Simulation summary

Calculations on orthorhombic In2Ga4AlSb7 (space group Imm2) with PBEsol (remark: without LO-TO splitting) yield a highest-frequency Γ mode without LO–TO splitting of 319 cm-1.
Calculations on rhombohedral ordered CdSe0.2Te0.8 (space group R3m) with Stillinger-Weber (force field) (remark: without LO-TO splitting) yield a highest-frequency Γ mode without LO–TO splitting of 234 cm-1.
Calculations on RhNiSi4 (space group R-3m) with HSE06 (remark: without LO-TO splitting) yield a highest-frequency Γ mode without LO–TO splitting of 385 cm-1.
Calculations on monoclinic Nb3Ge5As (space group C2) with PBEsol (remark: without LO-TO splitting) yield a highest-frequency Γ mode without LO–TO splitting of 266 cm-1.
With HSE06, we obtain for tetragonal RuTaO4 (space group I41md) (remark: without LO-TO splitting) a highest-frequency Γ mode without LO–TO splitting of 853 cm-1.
With PBEsol, we obtain for rhombohedral Ni4Ag (space group R-3m) (on the lattice of Pd4Ag) (remark: without LO-TO splitting) a highest-frequency Γ mode without LO–TO splitting of 189 cm-1.
Calculations on LiPbNO (space group R3m) with PBEsol (remark: without LO-TO splitting) yield a highest-frequency Γ mode without LO–TO splitting of 549 cm-1.
With PBEsol, we obtain for cubic Hf2Rh6C (space group Fm-3m) (remark: without LO-TO splitting) a highest-frequency Γ mode without LO–TO splitting of 593 cm-1.